At the rVV10 level, SnAs (space group R3m) shows a formation energy per atom of 0.0 eV per atom.

At the LDA level, AlGeO3(11-20) surface (space group #162) (7.3 Å thick film) shows an IP of 7.5 eV.

According to r2SCAN, a neutral N interstitial in Sc2TiZnN (space group #123) (30-atom supercell) has a largest displacement magnitude among host-lattice atoms of 0.211 Å.

At the PBEsol level, a neutral Co-on-Ga antisite defect in Y2Co2Ga (space group #127) (pure-element reservoirs, 30-atom supercell) (remark: doubtful: it relaxed to a cell whose proportions differ from the given one's by over 8%) shows an E_f of 1.6 eV.

According to HISS, AuCu14Al (space group #38) has a density of states N(E) averaged over approximately EF ± 0.4 eV of 0.214 states/eV per atom.

According to PBEsol, a neutral Te vacancy defect (next to 2 Ba and 4 Sr) in BaSrTe2 (space group #123) (32-atom supercell) (remark: doubtful) has a net spin magnetization integrated over the cell of 0.221 Bohr magnetons and a maximum site-projected spin moment of 0.004 Bohr magnetons.

At the r2SCAN level, Cu2InSn(001) surface (space group #59) (14.3 Å thick film) shows a surface energy per unit area of 0.9 J/m^2.

According to PBEsol, TiTa(110) surface (space group #123) (8.2 Å thick film) has a surface energy per unit area of 2.2 J/m^2.

According to r2SCAN, wolframite-type MgMoO4(001) surface (4.9 Å thick film) has an IP of 8.0 eV.

According to LDA, Ir3Si2(11-20) surface (space group #164) (6.0 Å thick film) (remark: doubtful: it includes the strain energy of another functional's geometry) has a surface energy per unit area of 2.8 J/m^2.

At the LDA level, a neutral F vacancy (next to 1 Al) in H2PbAlO2F3 (space group P-1) (36-atom cell) shows a net spin magnetization integrated over the cell of 1 Bohr magnetons and a maximum site-projected spin moment of 0.633 Bohr magnetons.

According to HSE06, P substituting for O (4-fold site) in Sr2SnO4 (space group #64) (site fraction 1/16) has a unit-cell edge length a of 5.862 Å, a cell length b of 12.33 Å, a length of lattice vector c of 6.085 Å, an average nearest-neighbor distance at the 2-coordinate dopant site of 2.510 Å and a relative change in volume per atom of 6.038 %.